DFT results

hybrid DFT (HSE06) predicts that Pb3SnS4(010) (P21/m, No. 11) (10.3 Å thick) has an average nearest-neighbor distance ⟨dNN⟩ of 2.637 Å, a distance between the top and bottom atomic planes of the slab of 8.225 Å and a minimum atomic pair distance r_min of 2.421 Å.
r2SCAN+SOC gives MgPd5Te (P4/mmm, No. 123) a DOS within ~0.4 eV of EF of 0.289 states/eV per atom.
r2SCAN+D3(BJ)-ATM+SOC predicts that MgLaSn (P31m) has a DOS within ~0.4 eV of EF of 0.730 states/eV per atom.
vdW-DF3-opt2 gives neutral V_Zn in Y4ZnSe3 (Pm-3m, No. 221) (32-atom supercell, elemental reference states) (remark: doubtful: it includes the strain energy of another functional's geometry) an E_f of 1.36 eV.
DFT-PBEsol gives a (10-10)-oriented slab of Sc3Ga (~11 Å thick, outermost Sc replaced by Ti) a vacuum work function of 3.71 eV.
DFT-PBEsol predicts that the (010) surface of Mg2CdZnO4 (Cm) (5.0 Å film) has an E_vac − E_CBM of 3.85 eV.
DFT (LDA) predicts that Sn_Ga (14-fold site) in Rh2NiGa3 (P4/mmm, No. 123) (1 out of 12) has a DOS within ~0.4 eV of EF of 0.464 states/eV per atom.
PET-MAD-S 1.6 (machine-learned potential) predicts that Ta3Ru3GeSi2 (P-62m, No. 189) has a V/N of 14.8 Å³/atom.
DFT (r2SCAN) gives Fe5Co4Ge (C2/m) an E_form of -0.19 eV atom⁻¹.
DFT (r2SCAN) predicts that the (11-20) surface of Pb2SnS2Te (P-3m1) (4.3 Å film) has an E_vac − E_CBM of 3.27 eV.
r2SCAN+SOC predicts that Sn3SiGe4 (Cm, No. 8) has a DOS within ~0.4 eV of EF of 0.079 states/eV per atom.
hybrid DFT (HSE06) gives Tl3AgH4 (Imm2, No. 44) an energy at which optical absorption first reaches 10 per micrometre of 2.116 eV, a reflectance R at λ = 589 nm of 39.78 %, an index of refraction at 589 nm of 4.374, an optical constant k at λ = 589 nm of 0.420, an index of refraction at 193 nm of 1.283 and an optical constant k at λ = 193 nm of 1.858.
r2SCAN+rVV10 predicts that RuPb2 (I4/mcm, No. 140) has a V/N of 21.4 Å³/atom.
DFT-PBEsol predicts that Ta3Nb4N7 (I4/mmm, No. 139) has a compression modulus of 341 GPa.
r2SCAN+SOC gives WPt5(100) (Cmmm, No. 65) (5.8 Å thick) a DOS within ~0.2 eV of EF of 0.877 states/eV per atom.
DFT-PBEsol predicts that Cs2AsF5 (I4mm, No. 107) has a compression modulus of 17 GPa.